Computed values

crystal  space group  system  theory  remark  Seebeck coefficient at 600 K (doping 1e+18 per cm³) [μV/K]  Seebeck coefficient at 600 K (doping 1e+19 per cm³) [μV/K]  Seebeck coefficient at 600 K (doping 1e+20 per cm³) [μV/K]  Seebeck coefficient at 600 K (doping 1e+21 per cm³) [μV/K]
ordered Ba₀.₅Ca₀.₅Te₂  No. 125  conduction-band electrons  HSE06 + SOC  -  -715  -521  -326  -153
Na₂ZnV₂O₇  No. 113  conduction-band electrons  r²SCAN + SOC  The electrons are so heavy that they may hop rather than move in bands, which the calculation assumes  -830  -631  -433  -230
AgZn2GaTe4  I-42m  holes  r²SCAN + SOC  -  552  356  176  63
Ho₂Mo₂C₃  No. 12  conduction-band electrons  r²SCAN + SOC  The undoped crystal's own electrons and holes change the coefficient by 10 μV/K or more up to 10²¹ per cm³ at 300 K, up to 10²¹ at 600 K and up to 10²¹ at 900 K, and the second set's often at heavier doping and lower temperature too. Those values hang on the overlap, and on giving electrons and holes the same relaxation time. r2SCAN can close a real gap  -15  -15  -15  -18
CaInBr₃  No. 63  conduction-band electrons  r²SCAN + SOC  -  -603  -409  -244  -124
Bi₃(TeO₆)(BO₃)  No. 173  holes  r²SCAN + SOC  -  706  508  314  144
C₁₂H₂₁N₂NaS  No. 2  conduction-band electrons  r²SCAN + SOC  The electrons are so heavy that they may hop rather than move in bands, which the calculation assumes  -738  -540  -341  -139
K₃Ag₃As₂  No. 166  holes  HSE06 + SOC  -  615  420  247  136
Y₄C₃  No. 220  conduction-band electrons  HSE06 + SOC  -  -552  -356  -175  -64
Au₂HfTe₃  No. 12  conduction-band electrons  r²SCAN + SOC  The undoped crystal's own electrons and holes change the coefficient by 10 μV/K or more up to 10¹⁹ per cm³ at 600 K and up to 10²⁰ at 900 K, and the second set's often at heavier doping and lower temperature too. Those values hang on the gap, and on giving electrons and holes the same relaxation time. r2SCAN usually makes a gap too narrow. HSE06 gives these bands a gap of 0.71 eV  -161  -412  -274  -93
ordered CuIn₀.₅Ga₀.₅O₂  No. 164  holes  r²SCAN + SOC  The undoped crystal's own electrons and holes change the coefficient by 10 μV/K or more up to 10¹⁸ per cm³ at 600 K and up to 10¹⁹ at 900 K, and the second set's often at heavier doping and lower temperature too. Those values, of which some even have their sign reversed, hang on the gap, and on giving electrons and holes the same relaxation time. r2SCAN usually makes a gap too narrow. HSE06 gives these bands a gap of 1.86 eV  756  670  473  272
SrGe6N8  Imm2  holes  HSE06 + SOC  -  741  543  345  154
Ba₃Ta₂S₈  No. 10  holes  r²SCAN + SOC  The undoped crystal's own electrons and holes change the coefficient by 10 μV/K or more up to 10¹⁸ per cm³ at 900 K, and the second set's often at heavier doping and lower temperature too. Those values hang on the gap, and on giving electrons and holes the same relaxation time. r2SCAN usually makes a gap too narrow. HSE06 gives these bands a gap of 1.36 eV  590  393  205  87
titanite-type CaAlTaO₅  -  conduction-band electrons  r²SCAN + SOC  -  -734  -536  -340  -160
AgBiW2O8  C2/m  holes  r²SCAN + SOC  The holes are so heavy that they may hop rather than move in bands, which the calculation assumes  772  574  376  177
Ba₃Ir₂H₁₂  No. 164  conduction-band electrons  r²SCAN + SOC  -  -724  -526  -329  -134
MgAl₂Cl₈  No. 15  holes  r²SCAN + SOC  The holes are so heavy that they may hop rather than move in bands, which the calculation assumes  810  612  414  215
AlGeS  No. 166  conduction-band electrons  HSE06 + SOC  -  -638  -445  -251  -95
Cu₂ZnGeTe₃S  No. 8  conduction-band electrons  r²SCAN + SOC  The undoped crystal's own electrons and holes change the coefficient by 10 μV/K or more up to 10¹⁹ per cm³ at 300 K, up to 10²⁰ at 600 K and up to 10²⁰ at 900 K, and the second set's often at heavier doping and lower temperature too. Those values hang on the overlap, and on giving electrons and holes the same relaxation time. r2SCAN can close a real gap. HSE06 gives these bands a gap of 0.41 eV  -12  -34  -104  -53
YNbN2  P63/mmc  electrons  HSE06 + SOC  -  -167  -351  -177  -68
Pr₂Ti₂O₅S₂  No. 139  conduction-band electrons  r²SCAN + SOC  The undoped crystal's own electrons and holes change the coefficient by 10 μV/K or more up to 10¹⁸ per cm³ at 900 K, and the second set's often at heavier doping and lower temperature too. Those values hang on the gap, and on giving electrons and holes the same relaxation time. r2SCAN usually makes a gap too narrow. In the DFT code and without spin-orbit coupling, HSE06 gives these bands a gap of 2.05 eV  -634  -436  -239  -62
La₆MgGe₂S₁₄  No. 143  holes  HSE06 + SOC  -  588  391  208  72
BaBi₂O₅  No. 63  holes  HSE06 + SOC  -  -7  5  93  82
Ba3YScS6  R-3c  electrons  HSE06 + SOC  -  -704  -506  -306  -98